First-principles data

According to r2SCAN, Ag₂In (C2/c, monoclinic) has a C_abs/V of a small sphere in water (400–700 nm) of 14 μm²/μm³ and a C_abs/V of a small sphere in water (700–1350 nm) of 2.9 μm²/μm³.